DFT results

* hexagonal DySH [P-6m2]: LDA (VWN) near-Fermi-level density of states (DOS, window half-width ≈ 0.2 eV) 4.359 states/eV per atom, mean carrier speed at the Fermi energy 0.225 10⁵ m/s, spin polarization ratio near the Fermi energy -99.64 %, largest atomic spin magnetic moment 4.901 Bohr magnetons
* tetragonal CuPd5 [P4/mmm]: GGA-PBEsol near-Fermi-level density of states (DOS, window half-width ≈ 0.2 eV) 1.774 states/eV per atom, polycrystalline shear modulus in the Voigt-Reuss-Hill approximation 54.32 GPa, Hill Young's modulus E_H 149.4 GPa, single-crystal elastic constant C11 288.9 GPa, single-crystal elastic constant C12 129.7 GPa, single-crystal elastic constant C13 182.1 GPa
* monoclinic Ni5Co2Fe5 [C2/m], [010], [001] shear strain component = +1.12%: HSE06 near-Fermi-level density of states (DOS, window half-width ≈ 0.4 eV) 0.301 states/eV per atom, spin polarization ratio near the Fermi energy -32.45 %, largest atomic spin magnetic moment 3.322 Bohr magnetons
* tetragonal Zn2Rh4TiGe [P4/mmm], ordered, space group P4/mmm, 67% unlike pairs: r²SCAN V/N 13.6 A^3/atom
* Co4Cu5 [I4/mmm]: SevenNet-0 (machine-learned potential) (remark: without LO-TO splitting) highest phonon wavenumber at q = 0 (without LO–TO splitting) 265 cm^-1
* anatase-type SnO2 [I41/amd]: LDA (remark: doubtful) hole effective mass (harmonic mean over directions) 3.335 m₀
* W6Cu7 [R-3m]: PET-OMat-S (machine-learned potential) (remark: without LO-TO splitting) highest phonon wavenumber at q = 0 (without LO–TO splitting) 365 cm^-1
* monoclinic PtNiCs4Se4 [Cm]: GGA-PBEsol electron band mass 1.11 m₀
* monoclinic Pb4S3Te [C2/m], uniaxially strained by -0.75% along [100]: HSE06 lattice parameter a 14.23 angstrom, b-axis length 4.323 angstrom, lattice parameter c 7.477 angstrom, mass per unit volume 7.713 g/cc, avg. NN distance r_NN 3.013 angstrom, shortest Te–X distance (X in the first shell) 3.157 angstrom
* wurtz-stannite HgAg2GeS4 [Pmn21]: mBEEF strong-absorption onset (α = 10 μm⁻¹) 2.361 eV, reflectance R at λ = 589 nm 24.16 %, refractive index n (λ = 589 nm) 2.889, k (589 nm) 0.335, refractive index n (λ = 193 nm) 2.181, k (193 nm) 1.335
* Ag2HgSiSeTe3 [Cm], Cm order with 67% unlike pairs: MACE-MPA-0 (machine-learned potential) V/N 31.3 A^3/atom
* tetragonal Ni6SnMn [P4/mmm]: r²SCAN magnetization M 0.73 Bohr magnetons per atom
* monoclinic AlInY2N4 [C2/m]: PET-OMat-S+D3(BJ) (machine-learned potential) polycrystalline shear modulus in the Voigt-Reuss-Hill approximation 88.35 GPa, Hill Young's modulus E_H 226.5 GPa, polycrystalline Poisson's ratio ν (Hill average) 0.282, speed of sound (longitudinal, polycrystalline) 6.796 km/s, speed of sound (shear waves, polycrystal) 3.746 km/s, elastic Debye temperature θ_D 537.2 K
* orthorhombic Al2CoPt2MnTi2 [C222], P-4m2-ordered: r²SCAN calculated VBM–CBM gap 0.00 eV
* ScSiTe3 [P-31m]: DD-PBE0 calculated VBM–CBM gap 1.08 eV
* cubic AlN [Fm-3m], uniaxial ε_[001] = +1.5%, ε_⊥ = 0: HSE06 avg. NN distance r_NN 2.015 angstrom, shortest Al–X distance (X in the first shell) 2.015 angstrom, longest Al–X distance (X = first-shell neighbor) 2.046 angstrom